| formula | space group | theory | result |
|---|---|---|---|
| tetragonal K1 Te2 Tl1 | I4/mcm | HSE06 with spin-orbit coupling | HSE06 direct–fundamental gap difference including SOC 0.53 eV; HSE06 band gap reduction due to spin-orbit coupling 0.17 eV |
| orthorhombic Al2 Be1 O6 V1 | Pna2_1 | r2SCAN+U | density ρ 4.02 g/cm^3; energy above the lowest-energy combination of other phases 25 meV atom⁻¹ |